Formula; Space group; Case; Theory; Remark; Result
low-density amorphous InGaZnO4 (5.53 g/cm³); -; "Zn atom (bonded to 4 O; 2.90 Å from the defect) at interstitial H (charge -1; as a hydroxyl; nearest metals In at 2.5 Å, Ga at 2.6 Å, In at 2.8 Å, In at 2.8 Å and Zn at 2.9 Å)"; LAK on r²SCAN geometries; "such values missed their lab check; a learned potential made the glass; it may ionize in a larger cell; metals trap two of the electrons, and in HSE06 such forms are almost never as stable as charge +1"; ⁶⁷Zn quadrupole coupling constant (C_Q) 28.8 MHz
tetragonal hafnium orthosilicate (HfSiO4); I4_1/amd; substitutional N on the O site, charge 0, spin 1/2, about Cs symmetry, nucleus: N with 1 Si at 1.71 Å and 2 Hf at 2.16 to 2.27 Å, part of the defect and with the most spin; hybrid DFT (HSE06); -; PAW-sphere p spin population of the atom 0.535 electrons
amorphous SiO2 with 4.1 OH per nm²; -; reaction O-H* + GeCl4 → O-GeCl3* + HCl, 1.45 nm² cell; r²SCAN+rVV10; "one patch of a glass that a learned potential made; the slab has a lower form"; "final-state (FS) bond length of the new Ge–O bond 1.76 Å; final-state (FS) bond length of the new H–O bond 0.97 Å"
O⁻ formation from gaseous FSO3H by electron-induced ion-pair dissociation, leaving HOSFO⁺; -; parent molecule: fluorosulfonic acid; PBE0-D3(BJ)//ωB97X-D3(BJ); not checked against measurements; E_th (thermochemical, 0 K) 14.02 eV
4H-silicon carbide; -; substitutional Mg on the Si site, 4H polytype, charge -2, C3v symmetry, local vibrational mode: the 3rd highest of 4, mostly of atoms other than the defect's Mg, degenerate, in a phonon gap; DFT (r2SCAN); -; "squared amplitude of the normalised mass-weighted eigenvector on a C atom 2.08 Å from the defect Mg, larger of 2 such values 0.35; lesser of the fractional contributions to the mode kinetic energy from the 2 C neighbours 2.08 Å away from the Mg of the defect 0.28; mode kinetic energy fraction on the defect Mg 0.09"
second transition state in the aqueous cleavage of the Si-O bond of Si(CH3)2(OH)-OSiH3 (a cluster model of a low-k organosilicate) by HF; -; "3 further explicit waters, etchant at 1 mol/L, associative path; at this point: H transfer"; B3LYP-D4/C-PCM; -; "Si-O bond distance (bond to the leaving group) 1.804 Å; modulus of the imaginary frequency ω_i 343 cm^-1"
amorphous InGaZnO_x (In/Ga/Zn molar ratio 2/1/3); -; "12 O atoms (those within 4 Å of the defect) at an O vacancy holding one H (charge +1; as H on metal; the missing O was bonded to 2 In and 1 Zn; nearest metals Zn at 1.8 Å, In at 2.0 Å, In at 2.3 Å, In at 3.3 Å and Zn at 3.5 Å)"; DFT (r2SCAN); "not checked against measurements; a learned potential made the glass; without the cell's charged background, about 0.2 eV higher per unit of positive charge"; average defect-induced change in the initial-state O 1s binding energy of the same atoms 0.11 eV
amorphous Al2O3 surface with F at an areal density of 7.2 atoms/nm²; -; "surface Al atom (bonded to 4 O and F, and to F of the adsorbate; 1.7 Å below the adsorbate-free surface's top heavy atom) beside intact adsorbed XeF2, 0.90 nm⁻² coverage"; r²SCAN ΔSCF on r²SCAN+rVV10 geometries; "its lab check passed, but had no case like this; one small patch, and a learned potential made the glass; the surface is metastable, as it has a lower form; at best metastable, as a reacted form is lower"; "ΔBE(Al 2p3/2) vs. the substrate peak 0.75 eV; initial-state contribution to the Al 2p3/2 core-level shift relative to the substrate peak 0.57 eV; final-state contribution to the Al 2p3/2 core-level shift relative to the substrate peak 0.18 eV"
Al in place of one N atom 2.4 Å below the N-terminated ε-TaN(10-11) surface; -; -; r²SCAN+rVV10 on rescaled rev-vdW-DF2 geometries; "the same calculation in rev-vdW-DF2 missed its lab check on pure metals; metastable, as a structure with a displaced host atom lies lower"; "substitution energy (Al taken from solid Al, N returned to gaseous NH3 minus 3/2 H2) 7.03 eV; E_segr from a like site at 4.8 Å depth to this site (negative if exothermic) -1.49 eV"
aqueous complex formation ([Sn(H2O)5]^2+ + C6H4O2^2- = [Sn(C6H4O2)(H2O)2] + 3 H2O); -; ligand, in any protonation state: catecholate; PBE0-D3(BJ)/SMD//B3LYP-D4 with no outer waters; "the same calculation in ωB97M-V/SMD missed its lab check; the method's mean absolute error on like measurements is 8.8 log units"; log K for binding at 25 °C 39.3
reaction Ni(acac)2* → Ni(acac)* + acac* on Al/Ni-terminated NiAl(110) precovered with 12.2 Al per nm²; -; 1.64 nm² cell, acac: acetylacetonate; RPBE//rev-vdW-DF2; "the barrier may be far too high, as the path may not begin at the reactant's lowest pose; the saddle has no imaginary mode on a rigid slab; the saddle is mainly another motion than the bond's breaking; it binds differently on the clean surface; the clean surface's value is doubtful; the top lies below the separated reactants or products"; change in transition-state energy from the clean surface, with both energies relative to the gas -0.72 eV
metathesis reaction ZnCl2 + AlI3 → ZnClI + AlClI2 in the gas phase; -; -; ωB97X-D3(BJ); -; "entropy of reaction at 298 K and 1 bar 16.5 J/(mol K); ΔZPE_rxn 0.3 kJ mol⁻¹"
amorphous In-Ga-Zn oxide (In:Ga:Zn = 4:1:1); -; O atom (bonded to 2 In and 1 Zn at 1.96 to 2.12 Å), defect-free, quenched sample 2; DFT (r2SCAN); "such values missed their lab check; a learned potential made the glass"; "¹⁷O quadrupolar coupling constant C_Q 5.90 MHz; quadrupolar asymmetry 0.46"
alpha-MoSi2; I4/mmm; Hf on Mo's site; DFT (r2SCAN); not checked against measurements; "lowest principal elastic dipole moment (positive sign: defect expands the lattice) 7.0 eV; middle principal value of the elastic dipole tensor P_ij (positive = expands the crystal) 7.0 eV; maximum eigenvalue of the elastic dipole tensor P_ij (positive = expansive) 14.9 eV"
iPrOH adsorbed on a free monolayer of h-BN; -; coverage 0.74 per nm², intact; RPBE-D3//r²SCAN+rVV10; not checked against measurements; energy of adsorption, negative when adsorption is favorable -0.27 eV
the gas-phase dissociative electron attachment e⁻ + InMe3 → InMe2 + CH3⁻; -; -; B2GP-PLYP-D3(BJ)//ωB97X-D3(BJ); not checked against measurements; E_th (thermochemical, 0 K) 2.67 eV